Within PBEsol, AlMgPt2Sr [I-4m2, tetragonal] is found to have an energy of formation of -0.84 eV per atom.
Hf2O7Sc2 [C2/m, monoclinic] was studied in r2SCAN, where its energy of formation equals -3.67 eV per atom.
Hf2Ta3N4 [P-3m1] was studied in r2SCAN+SOC, where its energy of formation equals -1.35 eV per atom.
Within HSE06, Ta2V3Co [R-3m] is found to have an energy of formation of -0.09 eV per atom.